{"formula": "Mo(CO)6 on an AlN(0001) slab with NH2 on three out of four top Al atoms and NH3 on the others", "case": "molecularly adsorbed at 1.00 per nm²", "xc": "HSE06-D3//r2SCAN+rVV10", "remark": "not checked against measurements; the slab has an unscreened polarization field", "Ead (negative values indicate attraction to the surface) [eV]": -0.48}
{"formula": "AlMe2Cl adsorbed on bare tetragonal SrTiO3(001), TiO2-ended", "case": "coverage 0.83 per nm², intact", "xc": "rev-vdW-DF2//r2SCAN+rVV10", "remark": "not checked against measurements; partly dissociated, with a bond stretched by over 18%; the real surface's reconstruction is left out; counts from the monomer, though the vapour can be largely dimers; at best metastable, as a reacted form is lower in r2SCAN+rVV10", "Ead (negative values indicate attraction to the surface) [eV]": -2.36}
{"formula": "B2H6/Si(100)-p(2×2), clean surface with buckled dimers", "case": "molecularly adsorbed at 0.85 per nm²", "xc": "ωB97M-V//r2SCAN+rVV10", "remark": "the same calculation in r2SCAN+rVV10 missed its lab check; at best metastable, as a reacted form is lower in r2SCAN+rVV10", "Ead (negative values indicate attraction to the surface) [eV]": -0.48}
{"formula": "adsorbed HI on Al-terminated Al3Ti(110)", "xc": "optB88-vdW//rev-vdW-DF2", "remark": "the same calculation in rev-vdW-DF2 missed its lab check; some starts fell apart, so it may be short-lived", "adsorption energy, with more negative values meaning stronger binding [eV]": -0.34}
{"formula": "NMe3 adsorbed on W(110), with half a layer of O in threefold hollows (2×1)", "case": "coverage 0.88 per nm², intact", "xc": "vdW-DF2", "remark": "not checked against measurements", "Ead (negative values indicate attraction to the surface) [eV]": -0.74}
{"formula": "AlH3(N(CH3)3) adsorbed on Al/Sc-terminated Al3Sc(111) precovered with 6.9 Cl per nm²", "case": "in-plane cell area 1.16 nm²", "xc": "RPBE//rev-vdW-DF2", "remark": "the same calculation in rev-vdW-DF2 missed its lab check on clean surfaces; an adsorbed state may be short-lived; it may split as it lands", "adsorption energy, with more negative values meaning stronger binding [eV]": 0.07, "shift in adsorption energy vs. the clean surface (positive if weaker) [eV]": 0.77}
{"formula": "BuSH adsorbed on hydroxylated monoclinic ZrO2(-111), with 4.5 bridging OH per nm²", "case": "coverage 0.75 per nm², intact", "xc": "RPBE-D3//r2SCAN+rVV10", "remark": "not checked against measurements; at best metastable, as a reacted form is lower in r2SCAN+rVV10; a bond of the surface opens", "Ead (negative values indicate attraction to the surface) [eV]": -1.05}
{"formula": "atomic F adsorbed on fluorinated β-Ga2O3(010), with 2.9 terminal F and 8.7 bridging F per nm²", "case": "θ = 0.73 nm⁻²", "xc": "RPBE-D3//r2SCAN+rVV10", "remark": "not checked against measurements; the surface is metastable, as it has a lower form; a bond of the surface opens", "Ead (negative values indicate attraction to the surface) [eV]": -1.38, "Ead referenced to 0.5 F2 [eV]": -0.40}
{"formula": "Ti(N(CH3)2)2Cl2 adsorbed on Al-terminated γ-TiAl(110)", "xc": "optB88-vdW//rev-vdW-DF2", "remark": "the same calculation in rev-vdW-DF2 missed its lab check", "adsorption energy, with more negative values meaning stronger binding [eV]": -2.41, "formation energy with Ti(s), CH4(g), NH3(g), HCl(g) and H2(g) as reference species [eV]": -2.67}
{"formula": "SnCl4 adsorbate on a clean TiO2(101) substrate (anatase phase)", "case": "molecularly adsorbed at 0.86 per nm²", "xc": "r2SCAN+rVV10", "remark": "not checked against measurements", "Ead (negative values indicate attraction to the surface) [eV]": -1.60}
{"formula": "HfCp2Cl2 adsorbed on β-Si3N4(0001) with 6.0 NH2 and 6.0 NH per nm²", "case": "molecularly adsorbed at 0.67 per nm²", "xc": "r2SCAN+rVV10", "remark": "not checked against measurements", "Ead (negative values indicate attraction to the surface) [eV]": -0.77}
{"formula": "RuO4 adsorbed on amorphous Al2O3 (F: 7.2 nm⁻²)", "case": "molecularly adsorbed at 0.90 per nm²", "xc": "RPBE-D3//r2SCAN+rVV10", "remark": "not checked against measurements; one small patch, and a learned potential made the glass; the surface is metastable, as it has a lower form", "Ead (negative values indicate attraction to the surface) [eV]": -0.78}
{"formula": "XeF2 on chlorinated monoclinic HfO2(-111) with 2.3 terminal and 6.9 bridging Cl per nm²", "case": "molecularly adsorbed at 0.76 per nm²", "xc": "r2SCAN+rVV10", "remark": "not checked against measurements; at best metastable, as a reacted form is lower in r2SCAN+rVV10", "Ead (negative values indicate attraction to the surface) [eV]": -0.35}
{"formula": "SiH3(NEt2) adsorbed on α-cristobalite SiO2(101) with 4.9 single silanols per nm²", "case": "coverage 0.61 per nm², intact", "xc": "ωB97M-V//r2SCAN+rVV10", "remark": "the same calculation in r2SCAN+rVV10 missed its lab check", "Ead (negative values indicate attraction to the surface) [eV]": -0.82}
{"formula": "SiH4 adsorbed on the Ni/Si-terminated NiSi(111) surface", "xc": "RPBE//rev-vdW-DF2", "remark": "the same calculation in rev-vdW-DF2 missed its lab check", "adsorption energy, with more negative values meaning stronger binding [eV]": 0.13}
{"formula": "Si2H6 adsorbed on the Mo(110) surface precovered with 6.2 × 10^14 I atoms/cm²", "case": "in-plane cell area 1.12 nm²", "xc": "rev-vdW-DF2", "remark": "this method missed its lab check on clean surfaces; it may split as it lands", "adsorption energy, with more negative values meaning stronger binding [eV]": -0.32}
{"formula": "Hf(NMe2)4 adsorbed on bare GaN(10-10)", "case": "coverage 0.55 per nm², intact", "xc": "rev-vdW-DF2//r2SCAN+rVV10", "remark": "not checked against measurements", "Ead (negative values indicate attraction to the surface) [eV]": -4.11}
{"formula": "BCl3 adsorbed on diamond(100)-(2×1), with one H on each dimer atom", "case": "coverage 0.99 per nm², intact", "xc": "HSE06-D3//r2SCAN+rVV10", "remark": "not checked against measurements", "Ead (negative values indicate attraction to the surface) [eV]": -0.36}
{"formula": "CH4(ads) on (Al,Ni)-terminated NiAl(110) with CH3(ads) already present at 5.3 nm⁻²", "case": "in-plane cell area 0.94 nm²", "xc": "optB88-vdW//rev-vdW-DF2", "remark": "the same calculation in rev-vdW-DF2 missed its lab check on clean surfaces", "adsorption energy, with more negative values meaning stronger binding [eV]": -0.22, "shift in adsorption energy vs. the clean surface (positive if weaker) [eV]": -0.08}
{"formula": "adsorbed TaF3 on Si-terminated TaSi2(10-12)", "xc": "RPBE//rev-vdW-DF2", "remark": "the same calculation in rev-vdW-DF2 missed its lab check; some starts fell apart, so it may be short-lived", "adsorption energy, with more negative values meaning stronger binding [eV]": -2.21, "E_f [reference phases: Ta(s), HF(g), H2(g)] [eV]": -3.12}
{"formula": "RhCl3 adsorbed on Rh(111)", "xc": "RPBE//rev-vdW-DF2", "remark": "the same calculation in rev-vdW-DF2 missed its lab check; some starts fell apart, so it may be short-lived", "adsorption energy, with more negative values meaning stronger binding [eV]": -3.10, "E_f [reference phases: Rh(s), HCl(g), H2(g)] [eV]": -0.87}
{"formula": "CH3F adsorbed on bare C54-TiSi2(001)", "case": "coverage 0.64 per nm², intact", "xc": "optB88-vdW", "remark": "not checked against measurements; the thin slab distorts; the surface is metastable, as it has a lower form", "Ead (negative values indicate attraction to the surface) [eV]": -0.68}
{"formula": "C2H2 adsorbed on Ir(111), with a quarter layer of O in fcc hollows (2×2)", "case": "coverage 0.98 per nm², intact", "xc": "rev-vdW-DF2", "remark": "not checked against measurements; a bond of the surface opens", "Ead (negative values indicate attraction to the surface) [eV]": -2.92}
{"formula": "GeH4 on a free-standing WSe2 monolayer", "case": "molecularly adsorbed at 0.66 per nm²", "xc": "RPBE-D3//r2SCAN+rVV10", "remark": "not checked against measurements", "Ead (negative values indicate attraction to the surface) [eV]": -0.25}
{"formula": "1,2,4-triazole adsorbed on bare Cu2O(111)", "case": "molecularly adsorbed at 0.81 per nm²", "xc": "r2SCAN+rVV10", "Ead (negative values indicate attraction to the surface) [eV]": -1.94}
{"formula": "GaEt3 adsorbed on hydroxylated hexagonal La2O3(0001), with 10.0 OH per nm²", "case": "molecularly adsorbed at 0.83 per nm²", "xc": "HSE06-D3//r2SCAN+rVV10", "remark": "not checked against measurements; one of several forms of this termination; the surface is metastable, as it has a lower form", "Ead (negative values indicate attraction to the surface) [eV]": -1.95}
{"formula": "ZnMe2 adsorbed on TiN(111), with a full layer of NH in the places of the next N", "case": "molecularly adsorbed at 1.08 per nm²", "xc": "vdW-DF2", "remark": "not checked against measurements; an idealized termination", "Ead (negative values indicate attraction to the surface) [eV]": -0.37}
{"formula": "H2 adsorbed on the Ru(0001) surface precovered with 6.9 × 10^14 Cl atoms/cm²", "case": "in-plane cell area 1.02 nm²", "xc": "rev-vdW-DF2", "remark": "this method missed its lab check on clean surfaces", "adsorption energy, with more negative values meaning stronger binding [eV]": -0.06}
{"formula": "N2H4 adsorbed on bare θ-TaN(0001), ending in Ta", "case": "molecularly adsorbed at 1.12 per nm²", "xc": "RPBE", "remark": "the same calculation in r2SCAN+rVV10 missed its lab check; the surface is metastable, as it has a lower form; at best metastable, as a reacted form is lower in r2SCAN+rVV10", "Ead (negative values indicate attraction to the surface) [eV]": -1.12}
{"formula": "HfCl3 adsorbed on the Hf/N-terminated HfN(100) surface", "xc": "optB88-vdW//rev-vdW-DF2", "remark": "the same calculation in rev-vdW-DF2 missed its lab check", "adsorption energy, with more negative values meaning stronger binding [eV]": -4.18, "E_f [reference phases: Hf(s), HCl(g), H2(g)] [eV]": -6.97}
{"formula": "TaCl5-adsorbed hydroxylated bixbyite Y2O3 (111) surface, 3.1 bridging OH groups/nm²", "case": "molecularly adsorbed at 0.52 per nm²", "xc": "ωB97M-V//r2SCAN+rVV10", "remark": "not checked against measurements; at best metastable, as a reacted form is lower in r2SCAN+rVV10; a bond of the surface opens", "Ead (negative values indicate attraction to the surface) [eV]": -4.34}
{"formula": "TiCl4 on GaAs(110) where each outermost Ga holds one OH and each outermost As holds one H", "case": "molecularly adsorbed at 0.74 per nm²", "xc": "RPBE-D3//r2SCAN+rVV10", "remark": "not checked against measurements; the surface is metastable, as it has a lower form; at best metastable, as a reacted form is lower in r2SCAN+rVV10", "Ead (negative values indicate attraction to the surface) [eV]": -0.98}